First-principles data

With DFT (PBEsol), we obtain for the Σ11 (110) twist grain boundary in fcc Cu (remark: the same calculation in r2SCAN missed its lab check) a GB energy of 0.991 J m⁻².
Calculations on an O atom (bonded to 1 In, 2 Ga and 1 Zn; 2.67 Å from the defect) at an O vacancy holding two H (charge 0; as two H on metals; the missing O was bonded to 3 In and 1 Zn; nearest metals In at 2.1 Å, In at 2.1 Å, In at 2.1 Å, In at 3.3 Å and In at 3.8 Å) in amorphous In-Ga-Zn oxide (In:Ga:Zn = 4:1:1) with r2SCAN meta-GGA (remark: such values missed their lab check; a learned potential made the glass; includes a lasting rearrangement of the glass) yield a nuclear quadrupole coupling constant C_Q of ¹⁷O of 2.96 MHz and a η (EFG) of 0.38.
Calculations on MoO2Cl2 adsorbed on a full inhibitor layer of acetic acid (bound by AcOH + OH* → C2H3O2* + H2O; 4.5 per nm²) on hydroxylated m-ZrO<sub>2</sub>(-111) with 4.5 × 10¹⁴ bridging OH/cm² (1.33 nm² surface unit cell) with transition-state theory on optB88-vdW//r2SCAN+rVV10 (remark: not checked against measurements; with estimated vibrations) yield an activation energy for molecular desorption from the Arrhenius equation at 400 °C of 1.55 eV, a lg(k<sub>des</sub>/s⁻¹), molecular desorption, T = 250 °C of 3.7, a lg(k<sub>des</sub>/s⁻¹), molecular desorption, T = 400 °C of 7.1 and a lg(k<sub>des</sub>/s⁻¹), molecular desorption, T = 550 °C of 9.2.
With ωB97M-V/C-PCM//B3LYP-D4 with no outer waters, we obtain for the aqueous equilibrium [WF6(OH)]⁻ + HF ⇌ [WF7]⁻ + H2O (remark: not checked against measurements, and ωB97M-V/SMD's mean absolute error on binding constants is 8.1 log units) a logarithmic equilibrium constant log K at 25 °C of 1.6.
Calculations on a Fe<sub>Ge</sub> center in tetragonal GeSi<sub>3</sub> in No. 115 (ordered phase of the alloy) with G0W0@r2SCAN + r2SCAN relaxation energies (remark: less sure for a partly filled d or f shell; not converged with the cell's size; not checked against measurements) yield a charge-state transition level (0/−1) referenced to the VBM of 0.89 eV.
Calculations on MoCl5 adsorbed on a full inhibitor layer of acetylacetone (enol) (bound by Hacac → C5H7O2* + H*; 2.6 per nm²) on bare C54-TiSi2(001) (1.57 nm² cell, gas at 10 Pa) with transition-state theory on rev-vdW-DF2//r2SCAN+rVV10 (remark: not checked against measurements; each molecule is taken to wait as the bound ion; the adsorbed precursor is ionized, so this holds only at about one per cell; the slab has a lower form; with estimated vibrations) yield a log10 of the equilibrium fractional coverage by the intact molecule at 400 °C, ignoring reactions of -0.1.
With HSE06 hybrid DFT, we obtain for Ga-substitutional Sb in freestanding ML GaTe (remark: a charge is only barely stable; such values missed their lab check) a charge-state transition level (+2/+1) referenced to the VBM of 0.01 eV, a charge-state transition level (+2/+1) under the CBM of 2.17 eV and a (+2/+1) transition level referenced to vacuum of -5.72 eV.
With B3LYP-D4/C-PCM, we obtain for the aqueous-phase attack of the OH⁻ ion that cleaves the Si–N bond of Si(NH<sub>2</sub>)<sub>2</sub>F-N(SiH<sub>3</sub>)<sub>2</sub> (a cluster representing silicon nitride) (3 additional explicit H₂O, etchant at 1 mol L⁻¹, associative reaction path) (remark: this method missed its lab check; probably overstates the barrier, as another protonated group would leave first; ωB97M-V's Si-N barriers are far below those from measured etch rates) a free energy rise between the two structures that determine the ωB97M-V barrier (25 °C) of 57.0 kJ/mol.
With rev-vdW-DF2, we obtain for the Ta(CH<sub>3</sub>O)<sub>2</sub>(NH<sub>3</sub>) adsorbate on an ε-TaN(10-11) slab with N termination a shortest adsorbate-to-substrate Ta–N bond distance of 1.99 Å, a shortest bond from adsorbate Ta to surface Ta of 2.86 Å, a shortest adsorbate-to-substrate O–Ta bond distance of 2.10 Å, a longest tantalum-oxygen bond length in the adsorbate of 2.15 Å, a longest carbon-oxygen bond length in the adsorbate of 1.43 Å and a Ta-N bond length of the adsorbed species of 2.34 Å.
With ωB97M-V//ωB97X-D3(BJ), we obtain for the gas-phase dissociation TaCl2Br⁻ → TaCl2⁻ + Br (remark: not checked against measurements; a ground state's spin is unsure) a fragmentation energy at 0 K of 3.87 eV.
Calculations on the gas-phase DEA reaction GeOI + e⁻ → GeO⁻ + I with r2SCAN-D4//ωB97X-D3(BJ) (remark: not checked against measurements) yield a thermochemical reaction threshold ΔE(0 K) of 0.26 eV.
With a mean-field microkinetic model on RPBE//rev-vdW-DF2 (worse than guessing on published processes), we obtain for thermal atomic layer deposition of molybdenum on Mo(110) from molybdenum acetylacetonate (Mo(acac)3) and O<sub>3</sub> (doses: 10 Pa for 2 s then 100 Pa for 10 s, with 5 s purges, acac: acetylacetonate) (remark: this model missed its lab check; the precursor already loosens a ligand as it lands; the model has no sink for the precursor's carbon, so any that stays limits growth; saturation is unsure, as dense layers rebuild the surface; no growth of Mo, with solid Mo4O11 favoured; that may be false, as this functional puts deposition too far uphill) a net Mo growth per cycle at 100 °C of 0.00 atoms/nm², a net Mo growth per cycle at 200 °C of 0.00 atoms/nm² and a net Mo growth per cycle at 300 °C of 0.00 atoms/nm².
With r2SCAN+rVV10, we obtain for the band of the torsion of OH bonded to Hf (3 modes per cell) on hydroxylated (-111) face of monoclinic-phase HfO<sub>2</sub> with singly coordinated OH at 2.3 nm⁻² and bridging OH at 2.3 nm⁻² (1.3 nm² supercell) (remark: not checked against measurements) an out-of-plane IR intensity per cell of 19 km/mol.
Calculations on the mean line of the regular O atoms inside the amorphous SiO2 in a stack of a-Hf<sub>0.5</sub>Zr<sub>0.5</sub>O<sub>2</sub>/a-SiO<sub>2</sub> stack with r2SCAN ΔSCF on HSE06 geometries (remark: one small model of the interface; includes this model's interface dipole) yield an O 1s core-electron binding energy shift (ΔCEBE), with the a-Hf<sub>0.5</sub>Zr<sub>0.5</sub>O<sub>2</sub> interior average set to zero of 1.94 eV.
Calculations on a 6-atom Mo cluster on Al(111) (lowest form found, unreacted with the surface) with r2SCAN+rVV10 (remark: this method missed its lab check; rests on an intact structure that is metastable against reacting with the surface) yield a binding energy per atom relative to isolated adatoms (positive = bound) of 1.57 eV, a dissociation energy for loss of one atom as an isolated adatom of 2.26 eV, an E/atom above the bulk metal of 1.82 eV, a cohesive energy per atom of the adsorbed cluster, including its bonding to the surface, vs. free atoms (positive = bound) of 4.16 eV, a fragmentation energy, N → 4 + 2 atoms, both fragments adsorbed of 2.30 eV and a fragmentation energy, N → 3 + 3 atoms, both fragments adsorbed of 2.05 eV.
With r2SCAN meta-GGA, we obtain for C on Ge's site next to interstitial F in diamond-cubic Ge in Fd-3m (at the measured lattice, charge +1, atom: Ge with 1 F at 1.88 Å, 1 C at 2.03 Å and 2 Ge at 2.49 Å, 1.9 Å from the defect) a ground-state q<sub>Bader</sub>(Ge) of 0.77 e and a Ge Bader charge variation ΔQ with respect to the perfect lattice of 0.77 e.